Task: estimate the mBJ result for VInBiF6 [P3] (remark: doubtful).
Answer: electron band mass 0.93 m0

Task: estimate the r2SCAN+D3(BJ) result for orthorhombic Li2H6SO3 [Amm2, orthorhombic].
Answer: electron band mass 0.45 m0

Task: estimate the rVV10 result for Ca2SnGeCl8 [P-1].
Answer: electron band mass 0.73 m0

Q: What does DFT (PBEsol) give for monoclinic Ag2PbSiSTe3 [Cm, monoclinic]?
A: The electron band mass is 0.44 m0.

Q: What does DFT (PBEsol) give for ScAlO3 [R-3]?
A: The electron band mass is 2.51 m0.

Task: estimate the r2SCAN meta-GGA result for monoclinic La2Sr2O2S3 [C2/m, monoclinic] (remark: doubtful).
Answer: electron band mass 0.93 m0

Task: estimate the DFT (PBEsol) result for trigonal InSrAs [P3m1, trigonal].
Answer: electron band mass 0.23 m0

Q: What does optB88-vdW give for NaHfZrN3 [C2/m] (remark: doubtful)?
A: The electron band mass is 0.74 m0.

Q: What does r2SCAN+SOC give for rhombohedral Zn3MgS2Te2 [R3m, rhombohedral]?
A: The electron band mass is 0.18 m0.

Task: estimate the WC result for monoclinic Zn2Pb2STe3 [Pm, monoclinic].
Answer: electron band mass 0.14 m0

Q: What does AM05 give for trigonal BiMgTlBr6 [P312, trigonal]?
A: The electron band mass is 0.89 m0.

Task: estimate the DFT (PBEsol) result for orthorhombic Al2Ga2PSb3 [Fmm2, orthorhombic].
Answer: electron band mass 0.13 m0

Task: estimate the r2SCAN+D3(BJ)-ATM result for monoclinic SnSi2Ge3N8 [Pm, monoclinic].
Answer: electron band mass 0.31 m0

Task: estimate the rVV10 result for trigonal TeAsBr [P3m1, trigonal].
Answer: electron band mass 0.27 m0

Task: estimate the DFT-LDA result for tetragonal InCuCa2S4 [I-42m, tetragonal].
Answer: electron band mass 0.22 m0

Task: estimate the r2SCAN+rVV10+SOC result for rhombohedral Pb3ZnS3Se [R3m, rhombohedral] (remark: doubtful: the gap is so narrow that the bands may be inverted).
Answer: electron band mass 0.32 m0